Computed values

Q: What does PET-MAD-S 1.6 (machine-learned potential) give for InBN2 [P-4m2] (+0.75% biaxial strain in the (110) plane)?
A: The volume per atom is 10.0 Å³ per atom.

Task: estimate the DFT (r2SCAN) result for CoNi4 [No. 71] (remark: without LO-TO splitting).
Answer: highest optical phonon frequency at Γ 276 cm-1